formula & functional & remark & metal work function after separation from the dielectric [eV] & unrelaxed work of adhesion [J m⁻²] \\
\hline
crystalline Be/a-Al$_2$O$_3$ interface, interfacial oxygen 4.5 nm⁻² & r2SCAN & a learned potential made the glass & 3.812 & 2.561 \\